First-principles data

* H atom transfer from adsorbed Si3H8 to the Si-terminated C54-TiSi2(111) surface, leaving SiH3SiH2SiH2*: r2SCAN+rVV10//rev-vdW-DF2 (remark: the same calculation in rev-vdW-DF2 missed its lab check; it probably has a faster way to split) reaction barrier measured from the adsorbed reactant 0.17 eV, transition-state energy relative to the gas-phase reactant -0.65 eV